Calculated properties

Crystal, Symmetry, Case, Method, Remark, Static dielectric constant ε0
GaN4PZn2, I-4, -, DFT-PBEsol, -, 10.4
LiTaIrAl, F-43m, -, DFT-PBEsol, -, 33.2
K2NiF4-type Ca2O4Si, -, +1.6% uniaxial strain along [110], DFT-r2SCAN, -, 15.8
Y2Au2SO3, Pm, -, DFT-PBEsol, -, 15.6
Na2Cd2SSe2, C2/m, -, DFT-PBEsol, doubtful, 11.2
BiO5V, C2/c, +0.75% biaxial strain in the (001) plane, DFT-PBEsol, doubtful, 14.2
I4LiNa3, I-42m, -, DFT-PBEsol, -, 4.5
BeS4Zn3, P-4m2, -, r²SCAN+D4, -, 8.2